Simulation summary

r2SCAN+rVV10 run on C8H5Cl2NO2S4 (P-1) finished: effective electron mass at 10° to the [1−1−1] direction = 4.3 m_e, effective electron mass at 13° to the [1−11] direction = 9.3 m_e
r2SCAN+rVV10 run on RbAu3S2 (P-3m1, trigonal) finished: effective mass of conduction electrons within the a–b plane = 0.35 m_e, m_e* along c = 0.47 m_e
r2SCAN+rVV10 run on Ba6As3Br2Cl (P-3m1, trigonal) finished: effective mass of conduction electrons within the a–b plane = 0.47 m_e, m_e* along c = 0.46 m_e
r2SCAN+rVV10 run on SrCaMgAs2 (Cmc21, orthorhombic) finished: m_e* along a = 0.17 m_e, m_e* along c = 0.75 m_e, m_e* along b = 0.91 m_e
r2SCAN+rVV10 run on SiTeS (P21/c) finished: electron effective mass at 3° from the c axis = 0.42 m_e, m_e* along b = 0.62 m_e, CB effective mass m_e* at 3° from the a* direction = 3.0 m_e
r2SCAN+rVV10 run on Ba3Sc2Bi4 (C2/m, monoclinic) finished: electron effective mass at 4° from the c axis = 1.8 m_e, m_e* along b = 2.1 m_e, CB effective mass m_e* at 4° from the a* direction = 5.8 m_e
r2SCAN+rVV10 run on ordered Cs1.5K0.5NpSe3 (C2/m, monoclinic) finished: m_e* along a = 30 m_e
r2SCAN run on MgIn2O4 (P4122, tetragonal) finished: effective mass of conduction electrons within the a–b plane = 0.26 m_e, m_e* along c = 0.26 m_e
r2SCAN+rVV10 run on C18H15Cl2N3O2 (P-1, triclinic) finished: electron effective mass at 15° from the c axis = 5.6 m_e, m_e* at 12° from a = 12 m_e, m_e* at 16° from the (010) plane normal = 22 m_e
r2SCAN run on BaSF6 (C2, monoclinic) finished: electron effective mass m_e* at 21° from the (001) normal = 1.5 m_e, m_e* along b = 2.2 m_e, effective electron mass at 15° to the [10−1] direction = 8.8 m_e
r2SCAN run on Cs2RaNb2O7 (C2/m, monoclinic) finished: m_e* along a = 0.55 m_e, m_e* along b = 0.94 m_e
r2SCAN+rVV10 run on Rb3La2YS6 (C2/m, monoclinic) finished: m_e* along b = 0.62 m_e, CB effective mass m_e* at 5° from the a* direction = 0.63 m_e, electron effective mass at 5° from the c axis = 0.70 m_e
r2SCAN+rVV10 run on LiClF (P-1) finished: electron effective mass at 17° from the c axis = 2.2 m_e, effective electron mass at 2° to the [1−10] direction = 19 m_e, effective electron mass at 22° to the [110] direction = 26 m_e
r2SCAN+rVV10 run on BiCO3 (R-3m, rhombohedral) finished: effective mass of conduction electrons within the a–b plane = 0.34 m_e, m_e* along c = 0.75 m_e
r2SCAN+rVV10 run on Ga2ZrCl6 (P21/c, monoclinic) finished: electron effective mass at 2° from the c axis = 1.6 m_e, m_e* along b = 2.0 m_e, CB effective mass m_e* at 2° from the a* direction = 6.8 m_e
r2SCAN+U+rVV10 run on KBiMn2Cl8 (P-1, triclinic) finished: effective electron mass at 3° to the [1−10] direction = 1.0 m_e, effective electron mass at 2° to the [110] direction = 4.7 m_e, electron effective mass m_e* at 2° from the (001) normal = 10 m_e
r2SCAN run on Ba(ClO3)2 (Fdd2) finished: m_e* along a = 1.9 m_e, m_e* along c = 4.1 m_e, m_e* along b = 6.4 m_e
r2SCAN run on MgB2C2 (Cmce, orthorhombic) finished: m_e* along a = 0.30 m_e, m_e* along b = 0.82 m_e, m_e* along c = 1.3 m_e
r2SCAN run on GaCr5S8 (Cm, monoclinic) finished: electron effective mass at 3° from the c axis = 1.5 m_e, m_e* along b = 1.6 m_e, CB effective mass m_e* at 3° from the a* direction = 6.1 m_e
r2SCAN+rVV10 run on CsICl2 (R-3m, rhombohedral) finished: effective mass of conduction electrons within the a–b plane = 2.8 m_e, m_e* along c = 1.1 m_e
r2SCAN run on beta-BeCl2 finished: effective mass of conduction electrons within the a–b plane = 0.96 m_e, m_e* along c = 1.2 m_e
r2SCAN+rVV10 run on Tl3Y2BiS6 (C2/m, monoclinic) finished: effective electron mass at 2° to the [10−1] direction = 0.21 m_e, electron mass transverse to that direction = 0.40 m_e
r2SCAN+rVV10 run on Ca(NH3)(H5BN)2 (P21/c, monoclinic) finished: conduction-band effective mass along the bc-plane normal = 1.1 m_e, m_e* along b = 1.1 m_e, m_e* along c = 6.8 m_e
r2SCAN run on FrCuCoS2 (I-4m2, tetragonal) finished: effective mass of conduction electrons within the a–b plane = 1.1 m_e, m_e* along c = 1.1 m_e